Crystal	Space group	Case	Method	Remark	Result
added La atom in a-Si4O5N2	-	charge +3, Fermi level at mid-gap, mean over cells' lowest sites	DD-PBE0 on r2SCAN geometries	not checked against measurements; a learned potential made the glass	solution energy relative to a free La atom -4.56 eV
an extra Mg atom in amorphous SiOₓ with x = 1.75	-	charge +2, Fermi level at mid-gap, mean over cells' lowest sites	r2SCAN	not checked against measurements; the glass is a bond-switching model	solution energy with respect to elemental bulk Mg 1.29 eV; solution energy relative to a free Mg atom -0.42 eV
a-MgSiO3	-	one N2 molecule, at one cell's lowest site, centred 2.58 Å from the nearest atom of the undisturbed glass, closest contact N to Mg 2.44 Å	r2SCAN on r2SCAN+rVV10 geometries	not checked against measurements; a learned potential made the glass	E_sol (vs. free gas, < 0 if bound) 0.01 eV
WSi2	I4/mmm, no. 139	Re-on-W substitution	PBEsol on r2SCAN geometries	not checked against measurements; may not be converged with the cell's size	heat of solution of rhenium (references: bulk Re and bulk W) 0.11 eV